Task: estimate the r²SCAN+rVV10 result for the band of the antisymmetric Hf-O stretch of OH bonded to two Hf (mixed with the bend of OH bonded to two Hf; one mode per cell) at the reacting site after the step O-H* + (O)2HfCl2* → (O)3HfCl* + HCl (earlier: HfCl4 binds at O-H and loses Cl as HCl, then the grafted group loses Cl as HCl to another O-H; one surface proton had also moved) on hydroxylated m-HfO₂(001) with 7.6 bridging OH/nm² (supercell cross-section 1.1 nm²) (remark: the product may have lower forms; less sure, as it couples to atoms that were held).
Answer: contribution of the assigned motion to the band 42 %